First-principles data

Task: estimate the r2SCAN+SOC result for cubic NaBa2NpO6 (Fm-3m).
Answer: energy separation of the spin-split valence bands 0.00 meV, α (VB spin splitting) 0.00 eV Å, spin splitting Δ_CB 0.00 meV and conduction-band spin-splitting coefficient α 0.00 eV Å

Task: estimate the r2SCAN result for tetragonal VCo5Ga2 (I4/mmm).
Answer: plasma energy 3.31 eV, Fermi velocity v_F (rms) 2.81 ×10⁵ m/s, product of resistivity and mean free path 16.2 ×10⁻¹⁶ Ω m², minimum plasma frequency 2.40 eV, largest principal plasma frequency 3.69 eV and ρ_0λ along the best axis 13.1 ×10⁻¹⁶ Ω m²

Q: What does r2SCAN give for hexagonal Ni6CuSn (P-6m2)?
A: The E_f is 0.0 eV per atom.

Task: estimate the HSE06 result for trigonal Cs3TlMn2Cl9 (P-3m1).
Answer: computed band gap 0.2 eV

Task: estimate the r2SCAN result for TiNiAl2 (P4/mmm).
Answer: modulus of rigidity (G) 85.0 GPa, Young's modulus E 213 GPa, transverse contraction ratio 0.25, theoretical density 4.82 g/cm3, B 144 GPa and universal anisotropy factor A_U 1.0

Q: What does r2SCAN give for triclinic Ta2Nb5Pd2 (P-1)?
A: The optical absorption per unit volume of a small spherical particle in water between 400 and 700 nm is 12 μm²/μm³ and the optical absorption per unit volume of a small spherical particle in water between 700 and 1350 nm is 3.1 μm²/μm³.

Q: What does r2SCAN+U give for FeIn2PuO8 (Cmmm)?
A: The nearest-neighbour Fe–O distance is 1.92 Å, the nearest-neighbour Pu–O distance is 2.00 Å and the nearest-neighbour In–O distance is 2.10 Å.

Task: estimate the r2SCAN result for hexagonal Ca4Mg3 (P6/mmm).
Answer: EFG V_zz (Mg) 0.62 ×10²¹ V/m², magnesium electric field gradient (EFG) asymmetry parameter 0.96, magnitude of C_Q(Mg) 2.98 MHz and highest nuclear quadrupole resonance frequency of magnesium 0.793 MHz

Task: estimate the r2SCAN result for hexagonal SrCu3Se3 (P63/m).
Answer: nearest-neighbour Cu–Se distance 2.42 Å and nearest-neighbour Sr–Se distance 3.17 Å

Q: What does r2SCAN give for tetragonal Sc2CoIr (P4/mmm)?
A: The net magnetization is 0.0 μB/atom.

Q: What does r2SCAN+rVV10 give for Sb3AsTe3 (R-3m)?
A: The −ε′/ε″ (633 nm) is 0.07, the solar absorptance of an opaque sample is 32 %, the visible light transmittance of a 10 nm film is 8 %, the hyperbolic window width is 0.00 eV and the mean imaginary part of the interband dielectric function from 800 to 2500 nm is 44.

Task: estimate the r2SCAN result for tetragonal ScNbO4 (I41/a).
Answer: nearest-neighbour Nb–O distance 1.88 Å and nearest-neighbour Sc–O distance 2.16 Å

Q: What does r2SCAN give for trigonal Zr3As2P (P-3m1)?
A: The nearest-neighbour Zr–P distance is 2.62 Å and the nearest-neighbour Zr–As distance is 2.72 Å.

Q: What does r2SCAN give for orthorhombic CsTl2Cu2F7 (Immm)?
A: The E_f is -2.1 eV per atom.

Q: What does r2SCAN give for Ti3AgC (Pm-3m)?
A: The average QTAIM atomic volume of Ti is 10.7 Å³, the average QTAIM atomic volume of Ag is 27.3 Å³ and the average QTAIM atomic volume of C is 13.9 Å³.

In the lab, Na3ZnB5O10 (P21/c) shows a density of 2.668 g/cm³ (calculated from X-ray cell, X-ray diffraction).
Task: estimate the r2SCAN result for monoclinic Na3ZnB5O10 (P21/c).
Answer: theoretical density 2.72 g/cm3